{"compound": "Ga2Au2CaSr", "space_group": "C2/m, no. 12", "method": "r2SCAN", "atomic volume [Å³/atom]": 23.2}
{"compound": "Ti6ZrHfN8", "space_group": "Fmmm, no. 69", "method": "GFN1-xTB (tight binding)", "bulk modulus K [GPa]": 227}